Task: estimate the HSE06 on r²SCAN geometries result for an O atom (bonded to 3 In and 1 Zn at 2.09 to 2.34 Å) in amorphous In-Zn-O with In:Zn = 1:1 (undefected host, quenched structure no. 4) (remark: such values missed their lab check; a learned potential made the glass).
Answer: electric quadrupole coupling constant C_Q of the O-17 nucleus 3.70 MHz

Task: estimate the DFT-r2SCAN result for an O atom (bonded to 3 In and 1 Zn at 2.08 to 2.22 Å) in amorphous In-Ga-Zn-O (In:Ga:Zn = 4:1:1) (undefected host, quenched structure no. 3) (remark: such values missed their lab check; a learned potential made the glass).
Answer: electric quadrupole coupling constant C_Q of the O-17 nucleus -2.66 MHz and η$_{Q}$ 0.26

Q: What does LAK on r²SCAN geometries give for an O atom (bonded to 1 In and 3 Zn; 3.45 Å from the defect) at interstitial H (charge +1; as a hydroxyl; nearest metals Zn at 2.5 Å, Zn at 2.5 Å, Zn at 2.6 Å, Zn at 2.6 Å and Zn at 2.6 Å) in amorphous In-Zn-O with In:Zn = 1:3 (remark: such values missed their lab check; a learned potential made the glass; includes a lasting rearrangement of the glass)?
A: The electric quadrupole coupling constant C_Q of the O-17 nucleus is 1.72 MHz.

Q: What does HSE06 on r²SCAN geometries give for an O atom (bonded to 2 Ga and 2 Zn at 1.93 to 2.13 Å) in amorphous InGaZnO4 (defect-free, quenched sample 4) (remark: such values missed their lab check; a learned potential made the glass)?
A: The electric quadrupole coupling constant C_Q of the O-17 nucleus is 2.83 MHz.